First-principles data

r²SCAN predicts that WNbB2 (space group #38) has a real part of the dielectric constant at a wavelength of 633 nm of -1.0 and an Im(ε) at 633 nm of 18.
r²SCAN predicts that Fe2LaSi (space group #166) has a real part of the dielectric constant at a wavelength of 633 nm of -0.63 and an Im(ε) at 633 nm of 23.
r²SCAN predicts that Ga4AuPtSr2 (space group #38) has a real part of the dielectric constant at a wavelength of 633 nm of -6.0 and an Im(ε) at 633 nm of 14.
r²SCAN predicts that Ga8RhSc2 (space group #123) has a real part of the dielectric constant at a wavelength of 633 nm of -2.5 and an Im(ε) at 633 nm of 33.
r²SCAN gives Ir5RuNb2 (space group #55) a real part of the dielectric constant at a wavelength of 633 nm of 18 and an Im(ε) at 633 nm of 41.
r²SCAN predicts that GaZn5Cu4 (space group #12) has a real part of the dielectric constant at a wavelength of 633 nm of -20 and an Im(ε) at 633 nm of 17.
r²SCAN predicts that ZnAg2La6 (space group #164) has a real part of the dielectric constant at a wavelength of 633 nm of -11 and an Im(ε) at 633 nm of 21.
r²SCAN gives In3Pd4Mg (space group #139) a real part of the dielectric constant at a wavelength of 633 nm of -6.4 and an Im(ε) at 633 nm of 3.2.
r²SCAN gives AlCuPtNi (space group #216) a real part of the dielectric constant at a wavelength of 633 nm of -3.6 and an Im(ε) at 633 nm of 14.
r²SCAN gives Ag9Pd2Sr3 (space group #71) a real part of the dielectric constant at a wavelength of 633 nm of -7.1 and an Im(ε) at 633 nm of 7.5.
r²SCAN predicts that GaCoLa (space group #14) has a real part of the dielectric constant at a wavelength of 633 nm of 6.1 and an Im(ε) at 633 nm of 22.
r²SCAN+rVV10 predicts that RhLaSr (space group #166) has a real part of the dielectric constant at a wavelength of 633 nm of 1.3 and an Im(ε) at 633 nm of 12.
r²SCAN gives Ir2YLaP2O2 (space group #99) a real part of the dielectric constant at a wavelength of 633 nm of 7.7 and an Im(ε) at 633 nm of 5.5.
r²SCAN predicts that Al6Au8Pd (space group #148) has a real part of the dielectric constant at a wavelength of 633 nm of -14 and an Im(ε) at 633 nm of 27.
r²SCAN predicts that InZrAg2 (space group #225) has a real part of the dielectric constant at a wavelength of 633 nm of 2.4 and an Im(ε) at 633 nm of 14.
r²SCAN+rVV10 predicts that SnTiS4 (space group #10) has a real part of the dielectric constant at a wavelength of 633 nm of 10 and an Im(ε) at 633 nm of 8.6.
r²SCAN predicts that Y4Mg3Rh2 (space group P2/m) has a real part of the dielectric constant at a wavelength of 633 nm of -5.5 and an Im(ε) at 633 nm of 16.
r²SCAN gives TiNb2Pd (space group P4mm) a real part of the dielectric constant at a wavelength of 633 nm of -11 and an Im(ε) at 633 nm of 30.
r²SCAN predicts that Zn3AuIr2Zr3 (space group #189) has a real part of the dielectric constant at a wavelength of 633 nm of 6.0 and an Im(ε) at 633 nm of 24.
r²SCAN gives MnHfSb2 (space group #164) a real part of the dielectric constant at a wavelength of 633 nm of 4.5 and an Im(ε) at 633 nm of 15.
r²SCAN predicts that AgEu2Si3 (space group #70) has a real part of the dielectric constant at a wavelength of 633 nm of 11 and an Im(ε) at 633 nm of 12.
r²SCAN predicts that HfRhGa2 (space group Cmcm) has a real part of the dielectric constant at a wavelength of 633 nm of -1.1 and an Im(ε) at 633 nm of 17.
r²SCAN predicts that ScZrTi (space group P-3m1) has a real part of the dielectric constant at a wavelength of 633 nm of -3.3 and an Im(ε) at 633 nm of 26.
r²SCAN predicts that Sn2GaCa (space group #123) has a real part of the dielectric constant at a wavelength of 633 nm of -26 and an Im(ε) at 633 nm of 26.